Calculated properties

r²SCAN+rVV10 run on Ge4Se3S (space group P-1), Ir_Ge defect, at the 2i position of the ordered alloy, a site surrounded by 1 S and 2 Se atoms at 2.53 Å on average (remark: the spin is unsure) finished: local magnetic moment on the Ir atom in charge state -2, within its PAW sphere = 0.24 μB